Simulation summary

Si-I, zinc substitutional (Zn_Si), charge -1, spin 1/2, about Cs symmetry, nucleus: Si with 4 Si at 2.35 to 2.36 Å, 3.8 Å from the atom with the most spin
functional: PBEsol on HSE06 geometries
remark: the isotropic part lacks core polarization
²⁹Si isotropic hf coupling (Axx + Ayy + Azz)/3: -11.4 MHz
anisotropic ²⁹Si hyperfine constant b (A∥ = a + 2b): -3.74 MHz

gaseous Ti(SiH3)Br3
functional: ωB97X-D3(BJ)
electric dipole moment: 0.12 D

outward migration of carbon at Rh(111), 1.8 C nm⁻², initial state: lowest-energy site 2.15–4.3 Å deep, final state: lowest-energy site ≤ 2.15 Å deep
functional: BEEF-vdW on rescaled rev-vdW-DF2 geometries
overall ΔE‡ (no ZPE correction): 1.96 eV

isolated neutral Cu–Ir atom pair, lowest-lying state found, unrestricted orbitals
functional: scalar-relativistic CCSD(T)
remark: unlike r2SCAN's
number of spin-up minus spin-down electrons with the atoms 1.6 Å apart: 0.00